PBEsol + Landauer transport gives Cu at the Σ3 (112)[1-10] symmetric tilt grain boundary in fcc Ir (substituting for Ir, 1.38 solute atoms per nm²) (remark: the same calculation in r2SCAN missed its lab check on pure metals' clean boundaries; may not be converged) a specific resistance added to the clean boundary's of 0.084 fΩ m², a specific resistance of 0.646 fΩ m², a mean electron reflection probability of 56.5 % and a Landauer conductance per area of 0.8746 ×10¹⁵ S/m². r²SCAN+rVV10 predicts that 1L-SnS (SnS-type) (at -4% biaxial strain, uniform polarization reversal at fixed lattice) (remark: not checked against measurements) has a switching barrier of 35.96 meV per 4-atom cell. LDA predicts that layered hexagonal (held flat) Al0.83Sc0.17N with compensating vacancies on 4.17% of the cation sites and compensating vacancies on 4.17% of the N sites (stress-free, one quasi-random Al38Sc8N46 cell) (remark: the same calculation in HSE06 missed its lab check) has a calculated band gap (counting any defect levels) of 1.18 eV. r²SCAN predicts that an O atom (bonded to 1 In and 2 Ga; 2.86 Å from the defect) at interstitial H (charge -1; as a hydroxyl; nearest metals Ga at 2.4 Å, Ga at 2.5 Å, In at 2.6 Å, Ga at 2.7 Å and In at 2.9 Å) in amorphous In-Ga-Zn oxide (In:Ga:Zn = 1:4:1) (remark: not checked against measurements; a learned potential made the glass; metals trap two of the electrons, and in HSE06 such forms are almost never as stable as charge +1; includes a lasting rearrangement of the glass; without the cell's charged background, about 0.2 eV higher per unit of positive charge; with the core hole its sign may differ) has an initial-state O 1s binding-energy shift (relative to its element's mean in the defect-free film) of -0.01 eV and an initial-state O 1s binding-energy shift (relative to the same atom without the defect) of 0.22 eV. r²SCAN+rVV10//rev-vdW-DF2 gives BH3* → BH2* + H* on Ru(10-11) (remark: the same calculation in rev-vdW-DF2 missed its lab check) an activation barrier from the adsorbed reactant of 0.12 eV and an energy of the transition state relative to the gas-phase reactant of -3.18 eV. PBE0-D3(BJ) predicts that the gas-phase reaction SnMe3(NHEt) → SnMe3(NH2) + C2H4 (remark: not checked against measurements) has a reaction enthalpy at 298 K of 76.8 kJ/mol and a reaction entropy at 298 K and 1 bar of 160 J/(mol K). ωB97M-V/SMD//B3LYP-D4 with no outer waters predicts that the aqueous equilibrium [Sn(OH)6]²⁻ + HF ⇌ [SnF(OH)5]²⁻ + H2O (remark: not checked against measurements, and ωB97M-V/SMD's mean absolute error on binding constants is 8.1 log units) has a log10 of the equilibrium constant at 25 °C of 11.2 and a standard Gibbs energy of reaction at 25 °C of -63.9 kJ/mol. scalar-relativistic r²SCAN gives the isolated neutral Ne–Pd diatomic system (lowest electronic state found, classical scattering by the repulsive part of the potential, by centre-of-mass energy) (remark: not checked against measurements) a momentum-transfer cross section (at 100 eV) of 3.19 Å², a momentum-transfer cross section (at 300 eV) of 1.88 Å², a momentum-transfer cross section (at 1000 eV) of 0.942 Å² and a momentum-transfer cross section (at 3000 eV) of 0.443 Å². r²SCAN gives epsilon-zirconium(II) hydride (r2SCAN structure) a product ρλ of resistivity and mean free path (constant mean free path, along a) of 19.9 ×10⁻¹⁶ Ω m², a product ρλ of resistivity and mean free path (constant mean free path, along c) of 18.3 ×10⁻¹⁶ Ω m² and a product ρλ of resistivity and mean free path (constant mean free path, from the conductivity's mean over directions) of 19.3 ×10⁻¹⁶ Ω m². rev-vdW-DF2//r²SCAN+rVV10 gives the reaction SiHCl(g) → SiHCl* (addition to dangling bonds; the Si atom bridges the two sites) at an atom of a step's edge and the lower terrace's nearest (bare Si and bare C) on H-covered 4H-SiC(000-1) with bilayer steps, apart from the reacting sites (2.62 nm² cell) (remark: not checked against measurements) a reaction energy (from the separated reactants to the product) of -4.70 eV. PBEsol + Boltzmann transport with a constant mean free path predicts that Zr2CuSi4 (Cmcm, #63) (r2SCAN structure, axes c < a < b) (remark: the same calculation in r2SCAN missed its lab check; so anisotropic that a polycrystal's value can lie far from the mean) has an apparent carrier density from the size of the mean Hall coefficient at 295 K of 0.928 ×10²² cm⁻³ and a Hall mobility at 295 K per nm of mean free path of 2.82 cm²/(V s). rev-vdW-DF2 predicts that gaseous Zr(C9H18N2O)2 (C9H18N2O has SMILES CC1(C)C[N-]CCOCC[N-]C1) (from the crystal with space group P21/c, 4 formula units per primitive cell) has a dipole moment of 2.44 D, a mean Zr-N bond length of 2.102 Å and a mean Zr-O bond length of 2.550 Å. r²SCAN+rVV10 gives a shorted capacitor of wurtzite AlN (0001) between RhAl(110) electrodes (8 cation planes thick, CsCl-type RhAl strained to fit the film, abrupt single-domain model) (remark: the same calculation in HSE06 missed its lab check; the electrode is strained by up to 6.4%; sensitive to the k-mesh) an electron barrier (interface that the polarization points away from) of 3.12 eV, an electron barrier (interface that the polarization points toward) of 2.97 eV, a hole barrier (interface that the polarization points away from) of 1.80 eV and a hole barrier (interface that the polarization points toward) of 1.95 eV. r²SCAN+rVV10 predicts that the etch step (*O)3HfF + HCl(g) → (*O)2HfClF···*OH (HCl adding across the Hf-O back bond; Hf in place of the reacting Si atom) on OH-terminated SiO2(101) (α-cristobalite, single silanols, 4.9 OH nm⁻²) (1.63 nm² cell) has a change in the cell's outward dipole (with the products adsorbed, from the surface before the step) of -0.29 e Å. r²SCAN molecular dynamics predicts that a primary knock-on magnesium atom in magnesium monoxide (MgO) (Fm-3m, #225) (bonded to 6 O, 184-atom cell at 0 K, kicked about 3° off [100], 3° from pointing at a bonded neighbour, on a line that passes 0.1 Å from the O atom 2.1 Å ahead, one trajectory after a recoil of 117 eV) has a distance of the struck atom from its site (at 3.33 fs) of 0.99 Å, a distance of the struck atom from its site (at 4.49 fs) of 1.28 Å, a distance of the struck atom from its site (at 6.68 fs) of 1.59 Å, a distance of the struck atom from its site (at 10.02 fs) of 1.79 Å, a distance of the struck atom from its site (at 15.38 fs) of 2.02 Å and a distance of the struck atom from its site (at 22.8 fs) of 2.25 Å. ωB97M-V//ωB97X-D3(BJ) predicts that the reaction FeCl2(CO)3⁺(g) → FeCl2(CO)2(g) + CO⁺(g) (remark: not checked against measurements; a ground state's spin is unsure) has a dissociation energy at 0 K of 5.51 eV. rev-vdW-DF2 gives CCHCHCHCO* dissociation into CHCHCHC* and CO* on Rh(211) a C-C distance in the transition state (breaking bond) of 1.75 Å, a magnitude of the transition state's imaginary frequency (rigid slab) of 382 cm-1, a net Bader charge on the adsorbate in the transition state of -0.56 e and a zero-point correction to the forward barrier of -0.04 eV. r²SCAN+rVV10 predicts that the Pt(001)/P4mm-PbTiO3(001)/Pt(001) junction in short circuit (17 cation planes thick, ending in PbO, fcc Pt strained to fit the film, abrupt single-domain model, with Ca in place of all the outermost cations at its top interface, polarized toward the top interface, at the interface that the polarization points away from) (remark: not checked against measurements) has an areal density of contacts from the film's O to the electrode's Pt of 6.6 per nm², a shortest length of contacts from the film's O to the electrode's Pt of 2.04 Å, a mean length of contacts from the film's O to the electrode's Pt of 2.04 Å, an areal density of contacts from the film's Pb to the electrode's Pt of 6.6 per nm², a shortest length of contacts from the film's Pb to the electrode's Pt of 2.73 Å and a mean length of contacts from the film's Pb to the electrode's Pt of 2.73 Å. B2GP-PLYP-D3(BJ)//ωB97X-D3(BJ) gives the gas-phase electron–CrOBr collision process yielding the CrO⁺ fragment ion, a neutral Br atom and 2 free electrons (remark: not checked against measurements; spin-contaminated) a thermochemical threshold energy at 0 K of 12.04 eV. r²SCAN+rVV10 predicts that polar orthorhombic (Pca21) ZrO2 with Sc on 6.25% of the cation sites, compensating vacancies on 1.56% of the O sites and uncompensated vacancies on 3.12% of the O sites (stress-free, one quasi-random Zr30Sc2O61 cell) has a density of 5.842 g/cm³ and an effective polar phonon frequency of 305 cm-1. ωB97M-V/C-PCM//B3LYP-D4 with no outer waters gives the replacement of H2O in [CeF3(H2O)3] by F⁻ to form [CeF4(H2O)2]⁻ in aqueous solution (remark: the same calculation in ωB97M-V/SMD missed its lab check) a log10 of the binding constant at 25 °C of 12.9. r²SCAN with half a core hole predicts that an O atom (neighbours Zn at 1.86 Å (which has 3 O), In at 2.17 Å (5 O), In at 2.21 Å (5 O), Zn at 2.35 Å (5 O)) in amorphous oxide with a metal composition of In:Ga:Zn = 3:1:2 (defect-free, quenched sample 3, 1 eV broadening, energy scale calibrated to ZnO's measured peak) (remark: such values missed their lab check; a learned potential made the glass) has an onset of the O K-edge absorption (where the cross-section reaches 0.25 Mb) of 531.37 eV, a centroid of the O K-edge absorption (over 528 to 548 eV) of 538.41 eV, a peak energy of the O K-edge absorption (1st of 2 peaks) of 533.6 eV and a peak energy of the O K-edge absorption (2nd of 2 peaks) of 538.0 eV. HSE06 predicts that the Si–N complex (SiGe–NGe) in germanium-I (at the measured lattice, charge +1, C3v symmetry) has a bond length N-Si (at the defect, 64-site cell, one k-point) of 1.917 Å. PBEsol ΔSCF on HSE06 geometries gives the mean line of the regular N atoms inside the GaN in a stack of fully strained Al0.5Ga0.5N epilayer on GaN(0001) (remark: one small model of the interface; the alloy is an ordered stand-in) a core-level N 1s binding energy (from the valence band maximum of GaN, calibrated to one measured line) of 396.17 eV.